According to r²SCAN, Ga4Al4Sb5As3 (P3m1) (under biaxial strain of -2.25% in the (11-20) plane) has an energy relative to the unstrained cell of 11.11 meV/atom and a mean in-plane stress, positive in tension of -2.993 GPa.
According to SevenNet-0 (machine-learned potential), Y2CuZn4Ga3 (P-4m2) (-1% biaxial strain in the (100) plane) has an energy relative to the unstrained cell of 0.702 meV/atom and a mean in-plane stress, positive in tension of -0.653 GPa.
According to SevenNet-l3i5 (machine-learned potential), Nb5Te4 (I4/m) (strained +2.25% in shear between [001] and [100]) has an energy relative to the unstrained cell of 1.625 meV/atom and a shear stress of 1.036 GPa.
At the SevenNet-l3i5 (machine-learned potential) level, ErIrSi3 (I4mm) (-1.6% uniaxial strain along [001]) shows an energy relative to the unstrained cell of 1.060 meV/atom and a uniaxial stress, positive in tension of -1.245 GPa.
According to PET-OMat-S (machine-learned potential), Cu2MnHfS4 (I-42m) (under biaxial strain of +1% in the (010) plane) has an energy relative to the unstrained cell of 1.287 meV/atom and a mean in-plane stress, positive in tension of 1.016 GPa.
According to PET-OMat-S (machine-learned potential), Ti3Mo5 (P4/mmm) (+2.4% biaxial strain in the (110) plane) has an energy relative to the unstrained cell of 9.724 meV/atom and a mean in-plane stress, positive in tension of 4.169 GPa.
At the GGA-PBEsol level, NbAs (I4_1md) (strained +2.25% in shear between [100] and [001]) shows an energy relative to the unstrained cell of 1.986 meV/atom and a shear stress of 1.848 GPa.
At the BEEF-vdW level, stannite Cu2CdSnTe4 (under biaxial strain of +2.4% in the (110) plane) shows an energy relative to the unstrained cell of 7.723 meV/atom and a mean in-plane stress, positive in tension of 1.615 GPa.
At the GFN1-xTB (tight binding) level, w-InN (under biaxial strain of +2.25% in the (0001) plane) shows an energy relative to the unstrained cell of 7.083 meV/atom and a mean in-plane stress, positive in tension of 2.829 GPa.
According to r²SCAN, Bi-I (strained +0.75% in shear between [1-100] and [11-20]) has an energy relative to the unstrained cell of 0.113 meV/atom and a shear stress of 0.144 GPa.
At the PET-OMAD-S (machine-learned potential) level, SrAuAs (P-6m2) (under biaxial strain of -2.4% in the (0001) plane) shows an energy relative to the unstrained cell of 16.91 meV/atom and a mean in-plane stress, positive in tension of -4.817 GPa.
According to MACE-MPA-0 (machine-learned potential), HfCr2TiN2 (Pm) (strained +2.25% in shear between [100] and [010]) has an energy relative to the unstrained cell of 1.863 meV/atom and a shear stress of 2.276 GPa.